- B6Nb5 (No. 65), Sr as a dilute alloying solute: DFT-r2SCAN ΔH_sol(Sr) 4.06 eV, solution energy of Sr at the solubility limit 4.06 eV, Sr solute misfit volume ΔV 10.2 Å³
- Ga2LiY3 (No. 164): DFT-r2SCAN bulk modulus B 58 GPa
- Cd5OS4 (I-4m2): DFT-r2SCAN enthalpy of formation -0.85 eV per atom
- AcHf2N3 (No. 164): DFT-r2SCAN net magnetic moment μ 0.00 μB/atom
- BSeTa (No. 166): r2SCAN+rVV10, Reuss's bound at 300 K BR (300 K, r2SCAN) 54.0 GPa
- Cd4CrSb16Sn8Zn3 (No. 82): r2SCAN+rVV10 enthalpy of formation -0.03 eV per atom
- Mg3Si2 (No. 127), hydrogen interstitial defect: DFT-r2SCAN E_bind (single H interstitial) -0.01 eV, partial atomic volume of a single added H atom 1.0 Å³, net cell magnetic moment change ΔM for one added H atom 0.00 μ_B
- Na3Pd20P6 (Fm-3m): DFT-r2SCAN mass per unit volume 8.98 g/cm³, signed distance to the hull of all other phases (positive above) -17 meV per atom, cohesive energy (E_coh) 4.17 eV per atom, total DOS at the Fermi energy 0.38 per eV per atom
- Ga2Hf5N3 (R-3m), dilute P solute: DFT-r2SCAN heat of solution of phosphorus on the nitrogen sublattice -0.56 eV, solution energy of P on the N site at saturation 1.69 eV, relaxation volume of P on the N site 12.8 Å³
- SrPd2Zn2 (I4/mmm), (102) surface: DFT-r2SCAN work function Φ 3.27 eV
- NiPt2Sn (No. 139): DFT-r2SCAN (remark: the magnetic order is undecided) net magnetic moment μ 0.00 μB/atom
- B2MnO6Zr (No. 148): r2SCAN+U, with HSE06's ε∞ static dielectric constant 13.2